Calculated properties

Crystal, Case, Method, Remark, Result
the reaction Rh(acac)2* + O* → Rh(acac)* + CH3C(O)2CHC(CH3)O* on Rh(100), acac: acetylacetonate, harmonic transition-state theory on r2SCAN+rVV10//rev-vdW-DF2, "the same calculation in rev-vdW-DF2 missed its lab check on barriers; the barrier may be too low, as DFT didn't follow the whole path; DFT didn't follow the whole path", "log10(kf/s⁻¹) at 200 °C, per site at unit coverages -7.9; log10(kf/s⁻¹) at 300 °C, per site at unit coverages -4.0; log10(kf/s⁻¹) at 400 °C, per site at unit coverages -1.2; log₁₀(k_−1/s⁻¹), reverse step, per site with θ = 1 for each reacting adsorbate, T = 300 °C 0.7"
the reaction SiHCl3* → SiHCl2* + Cl* on Ru/Si-terminated CsCl-type RuSi(110) precovered with 16.5 Ru per nm², 0.97 nm² cell, harmonic transition-state theory on optB88-vdW//rev-vdW-DF2, the same calculation in rev-vdW-DF2 missed its lab check on clean surfaces' barriers; the program warned about an electronic state; an adsorbed state may be short-lived; it may split as it lands; the saddle is mainly another motion than the bond's breaking; further bonds break past the saddle, lg(k_fwd/s⁻¹) at 200 °C 11.5; lg(k_fwd/s⁻¹) at 300 °C 11.6; lg(k_fwd/s⁻¹) at 400 °C 11.8